DFT results

* La,Ta-codoped polar orthorhombic Hf0.5Zr0.5O2 (Pca2₁) with 6.25% La and 6.25% Ta on the cation sites, 0 GPa, Hf14Zr14La2Ta2O64 quasirandom supercell, single configuration: r2SCAN+rVV10 ECN of La 6.8, average bond distance of La to its bonded neighbors 2.369 Å, ECN of Hf 6.7, average bond distance of Hf to its bonded neighbors 2.134 Å, ECN of Zr 6.7, average bond distance of Zr to its bonded neighbors 2.147 Å
* a-InGaZnO4 obtained at a quenching rate of 3 K ps⁻¹, O atom (bonded to 1 In, 2 Ga and 1 Zn; 3.78 Å from the defect) at an O vacancy holding two H (charge +2; as one H on metal and a hydroxyl; the missing O was bonded to 3 Ga; nearest metals Ga at 1.6 Å, Ga at 2.1 Å, Ga at 2.7 Å, Ga at 2.9 Å and In at 3.4 Å): HSE06 on r2SCAN geometries (remark: such values missed their lab check; a learned potential made the glass; includes a lasting rearrangement of the glass) ¹⁷O quadrupolar coupling constant C_Q -2.94 MHz
* near-interface Al_In defect in a-Al2O3/In2O3(001) (bixbyite), 6.6 Å deep in bixbyite-phase In2O3, relative to interface 1: TASK (remark: one site in one model; a metastable level in HSE06; the same calculation in HSE06 missed its lab check) +2/+1 thermodynamic transition level with respect to the VBM of bixbyite In2O3 0.16 eV
* hydrogen-passivated Si(111) surface with one H per outermost Si atom, O atom (in C5H9O2; bonded to C, and to Si of the surface; accepting an H bond from O) of reacted acetylacetone (enol) (turned into C5H9O2 (with H from the slab, on Si)), at a coverage of 0.87/nm²: r2SCAN ΔSCF on r2SCAN+rVV10 geometries (remark: other products may be lower) O 1s binding energy (referenced to the vacuum level of the adsorbate-free surface, calibrated to one measured line) 536.37 eV
* tantalum nitride (TaN) (P-6m2, #187), Ag interstitial migration: optB86b-vdW on r2SCAN geometries (remark: not checked against measurements; a lower, disordered structure isn't counted) barrier to migration parallel to the (001) plane 1.83 eV, upper limit on the migration energy for diffusion in all three dimensions 3.99 eV, solution energy at the highest saddle point, relative to bulk Ag 15.81 eV, energy of the true interstitial relative to the lowest-energy configuration, in which it occupies a host site 0.44 eV, diffusion barrier between interstitial sites, excluding paths that rest on a host atom's site 2.58 eV
* WF2 + H → WF + HF reaction with all species adsorbed on W(110): harmonic transition-state theory on RPBE//rev-vdW-DF2 (remark: only an estimate, as no saddle converged) log10 of the forward rate constant in s⁻¹ at 200 °C, per site at unit coverages -4.1, log10 of the forward rate constant in s⁻¹ at 300 °C, per site at unit coverages -0.9, log10 of the forward rate constant in s⁻¹ at 400 °C, per site at unit coverages 1.3, log10(k_rev/s⁻¹) at 300 °C, per site at unit coverages 10.7
* anatase titanium dioxide, As_{O}, under the most favourable growth conditions for the dopant, Δμ_As = 0 eV and Δμ_O = -3.94 eV relative to the elemental phases: r2SCAN with HSE06 band edges (remark: not checked against measurements) formation energy at the VBM for charge state +5 -12.84 eV, formation energy at the VBM for charge state +3 -5.95 eV, formation energy at the VBM for charge state +2 -2.46 eV, formation energy at the VBM for charge state +1 0.33 eV, formation energy at the VBM for charge state -1 6.85 eV
* aqueous cleavage of the Si-F bond of Si(OSiH3)(OH)2-F (a cluster model of fluorinated SiO2) by water, +3 explicit H2O, pure H2O, associative: ωB97M-V/SMD//B3LYP-D4 (remark: this method missed its lab check) electronic complexation energy (reactant complex minus separated reactants) -43.8 kJ/mol, ΔE_elec of TS1 (Si-O formation) vs. separated reactants -16.4 kJ/mol, electronic energy of intermediate 1 (adduct) referenced to the infinitely separated reactants -27.7 kJ/mol, electronic energy change from the isolated reactants to transition state 2 (hydrogen transfer) -10.1 kJ/mol, ΔEel(separated reactants → adduct IM2) -14.6 kJ/mol, TS3 electronic energy (Si-F bond breaks, vs. free reactants) 18.1 kJ/mol